Simulation summary

elemental silicon-I, pair made of substitutional gold and carbon in an interstitial position, charge -2, spin 1/2, about Cs symmetry, nucleus: Si with 1 C at 1.81 Å and 3 Si at 2.34 to 2.42 Å, 1.81 Å from the atom with the most spin
functional: PBEsol on HSE06 geometries
remark: another electronic state than HSE06's
net spin on the atom (in its Voronoi cell): 0.002 electrons